Calculated properties

Compound; Symmetry; System; Functional; Magnetic ions' share of the states at the poorer edge of the gap by DMFT, taken as 0 if there is no gap or a wide band sets it [%]
Bi5Ru2O12; C2/m; j: 0.2, double counting: following, bands: r2scan, kelvin: 600; r²SCAN+DMFT at 600 K with J = 0.2 eV; 0.00
LuNiC2; Cm; double counting: fixed, bands: r2scan, kelvin: 600; r²SCAN+DMFT at 600 K with a fixed double counting; 0.00